DFT results

ωB97M-V/C-PCM//B3LYP-D4 predicts that the Si-N cleavage reaction in silicon nitride wet etching by aqueous OH⁻ (model cluster Si(NH2)3-NH2) (no further explicit waters, etchant at 1 mol/L, associative path) (remark: this method missed its lab check; the change with temperature is unreliable; with so few waters the barrier may be far off; ωB97M-V's Si-N barriers are far below those from measured etch rates) has a log10 of the Eyring rate per bond in s⁻¹ (80 °C, 1 mol/L of etchant) of 5.0.
r2SCAN+rVV10 gives a neutral Te atom on Sb's site in clean AlSb(110) (1.61 nm² cell) (remark: the reference's carrier lies at the surface, so it depends on that one's depth) a Bader charge of the Te atom (in the top atomic layer) of -1.38 e, a Bader charge of the Te atom (in the second atomic layer) of -1.46 e, a Bader charge of the Te atom (in the third atomic layer) of -1.44 e, a Bader charge of the Te atom (in the fourth atomic layer) of -1.44 e and a Bader charge of the Te atom (in the sixth atomic layer) of -1.45 e.
rev-vdW-DF2 on r2SCAN+rVV10 geometries predicts that the reaction Ge-Ge + CH3OH → Ge-OCH3 + H-Ge of one molecule with one Ge-Ge bond in amorphous GeSe (lowest found in a search over such bonds) (remark: barely checked against measurements; a learned potential made the glass; probably about 0.2 eV too low, to judge by coupled cluster on molecules; a higher saddle may lie on the way) has a transition-state energy (relative to the free gas and the empty glass) of 1.27 eV.
rev-vdW-DF2//r2SCAN+rVV10 predicts that the etch step (*O)(*Si)(*SiF)SiF + F2(g) → (*O)(*Si)SiF2 + *SiF2 (F2 breaking the Si-Si dimer bond; O inserted in one of its back bonds) on F-terminated Si(100)-(2×1) (one F per dimer atom) (1.18 nm² cell) (remark: not checked against measurements) has a reaction energy (from the separated reactants to the product) of -8.33 eV.
DFT (PBEsol) gives wurtzite-type GaN containing 4.17 at.% substitutional arsenic on an anion basis (stress-free, Ga48N46As2 cell, uniform polarization reversal through the layered hexagonal structure) (remark: not checked against measurements) a switching barrier of 491.0 meV per formula unit, an energy of the reversed state relative to the start, with the dopants left in place of 0.0 meV per formula unit and a spontaneous polarization (half the charge switched along c) of 130.3 μC/cm².
DFT (r2SCAN) predicts that an In atom (bonded to 5 O and 1 H; to 6 O without the defect; 1.93 Å from the defect) at an O vacancy holding two H (charge 0; as two H on metals; the missing O was bonded to 1 In and 3 Zn; nearest metals Zn at 1.8 Å, In at 1.9 Å, Zn at 2.0 Å, Zn at 3.2 Å and Zn at 3.2 Å) in low-density a-InGaZnO4 (ρ = 4.75 g/cm³) (remark: such values missed their lab check, which had only other elements; a learned potential made the glass; includes a lasting rearrangement of the glass) has a quadrupole coupling C_Q of ¹¹⁵In of -115 MHz and a field-gradient asymmetry η of 0.41.
PBE0-D3(BJ)//ωB97X-D3(BJ) predicts that the reactant complex of the gas-phase abstraction ScCp2Cl + SiH3 → ScCp2 + SiH3Cl (doublet) (remark: not checked against measurements) has an enthalpy at 298 K relative to the separated reactants of -49.1 kJ/mol.
DFT (PBEsol) predicts that the band of the antisymmetric Si-O stretch of OH bonded to Si (mixed with the bend of OH bonded to Si; Si-O stretch of OH bonded to Si; one mode per cell) on amorphous SiO2 with a surface OH density of 4.1 nm⁻² (1.5 nm² cell) (remark: not checked against measurements; one small patch, and a learned potential made the glass) has an infrared intensity (per cell, field normal to the surface) of 0.0 km/mol.
HSE06 ΔSCF on r2SCAN+rVV10 geometries gives a C atom (bonded to 2 H, O and C; one of 4 alike) of intact adsorbed Si(OEt)4 on bare monoclinic HfO2(001) (coverage 0.95 per nm²) (remark: its lab check passed, but had no case like this; the surface is metastable, as it has a lower form; partly dissociated, with a bond stretched by over 18%; at best metastable, as a reacted form is lower) a core-level C 1s binding energy (from the vacuum level of the adsorbate-free surface, calibrated to one measured line) of 292.01 eV.
r2SCAN+rVV10 gives wurtzite-type GaN with calcium substituted on 16.7% and niobium on 8.33% of the cation sites (stress-free, one quasi-random Ga36Ca8Nb4N48 cell, uniform polarization reversal through the layered hexagonal structure) (remark: not checked against measurements) a switching barrier of 320.8 meV per formula unit, an energy of the reversed state relative to the start, with the dopants left in place of 17.0 meV per formula unit and a spontaneous polarization (half the charge switched along c) of 122.9 μC/cm².
r2SCAN+rVV10 predicts that a lithium-on-germanium substitution in cristobalite-like germanium diselenide (I-42d) (remark: this charge state isn't settled) has a local moment on the Li atom (charge +2, in its PAW sphere) of 0.00 μB and a local moment on the Li atom (charge 0, in its PAW sphere) of 0.00 μB.
HSE06 on r2SCAN geometries predicts that α-Ga2O3 (R-3c) with Zr on 6.25% of the Ga sites (2.6×10²¹ cm⁻³) (periodic array of neutral dopants, at the undoped r2SCAN lattice, no spin-orbit coupling) (remark: not checked against measurements; one dopant per cell can't show mixed charge states) has a number of free electrons per dopant of 1.
PBEsol ΔSCF on r2SCAN+rVV10 geometries predicts that a Cl atom (in Cl3Nb; bonded to Nb, and to Ni of the surface) of reacted NbCl5 (split into Cl3Nb (on Ni and Si), Cl (on Si) and Cl (on Ni and Si)) on clean NiSi(010) surface (indexed in Pnma with b as the shortest axis) (coverage 0.89 per nm²) (remark: not checked against measurements; the thin slab distorts; the surface is metastable, as it has a lower form; other products may be lower) has a core-level Cl 2p3/2 binding-energy shift (relative to Cl bonded to Nb in gaseous NbCl5, a mean over 5 such atoms, after adding the adsorbate-free surface's work function) of -2.75 eV.
r2SCAN+rVV10 predicts that the band of the bend of NH bonded to Al and Hf (mixed with the bend of NH bonded to three Al; the higher in wavenumber of 2 such; one mode per cell) at the reacting site before the step N-H* + N-Hf(NH2)3* → (N)2Hf(NH2)2* + NH3 (earlier: HfCl4 binds at N-H and loses Cl as HCl, then NH3 replaces the grafted group's Cl with NH2, releasing HCl (three times)) on AlN(10-10), with one NH2 on each top Al and one H on each top N (0.9 nm² cell) has a harmonic wavenumber of 906 cm-1.
r2SCAN on HSE06 geometries predicts that a hafnium-on-yttrium substitution next to a hafnium-on-yttrium substitution in cubic yttria (Ia-3) (charge -1, spin 1/2, on the Y site with 6 O at a mean 2.28 Å and the Y site with 6 O at a mean 2.28 Å, about C1 symmetry, nucleus: Hf with 6 O at 2.01 to 2.20 Å, part of the defect, 3.45 Å from the atom with the most spin) has a net spin on the atom (in its Voronoi cell) of 0.002 electrons.
RPBE on r2SCAN geometries predicts that Bi at an Ti site in a-Ti35Al15N50 (mean over sites) (remark: not checked against measurements; a learned potential made the glass) has a substitution energy (against bulk Bi and bulk Ti) of 4.82 eV.